Calculated properties

disodium oxide(111) surface (space group Fm-3m, No. 225), 12.8 Å film
functional: PBEsol
IP: 3.10 eV

Sn3S5Se (space group R3), sheet, 1 layer
functional: PBEsol+D3(BJ)
remark: doubtful
electron affinity: 5.26 eV